{"formula": "monoclinic ZrO2", "sg": "P21/c", "case": "Ga on Zr's site next to a vacancy of O, charge +2, spin 1/2, on the O site with 3 Zr at a mean 2.09 Å, about C1 symmetry, nucleus: Zr with 7 O at 2.04 to 2.28 Å, 4.7 Å from the atom with the most spin", "xc": "DD-PBE0 on HSE06 geometries", "remark": "the isotropic part lacks core polarization", "Zr-91 spin-dipolar hyperfine constant A_dip (A∥ = A_iso + 2A_dip) [MHz]": -1.41}
{"formula": "hafnium zirconate (HfZrO4)", "sg": "Pc", "case": "defect pair of a vacancy on the oxygen sublattice and tantalum on the hafnium site, polar orthorhombic phase, Hf and Zr in alternate (001) planes, charge -2, spin 1/2, on the O site with 1 Hf and 2 Zr at a mean 2.11 Å, about C1 symmetry, nucleus: Zr with 6 O at 2.03 to 2.31 Å, 3.06 Å from the atom with the most spin", "xc": "HSE06 hybrid DFT", "remark": "hardly checked against measurements for such a metal; the isotropic part lacks core polarization", "Zr-91 spin-dipolar hyperfine constant A_dip (A∥ = A_iso + 2A_dip) [MHz]": -6.32}
{"formula": "zircon-type ZrSiO4", "case": "defect pair of phosphorus on the silicon site and fluorine on the oxygen site, charge +1, spin 1/2, about Cs symmetry, nucleus: Zr with 7 O at 2.11 to 2.27 Å and 1 F at 2.23 Å, 3.53 Å from the atom with the most spin", "xc": "DD-PBE0 on HSE06 geometries", "remark": "this charge is never the stable one; the isotropic part lacks core polarization", "Zr-91 spin-dipolar hyperfine constant A_dip (A∥ = A_iso + 2A_dip) [MHz]": -1.94}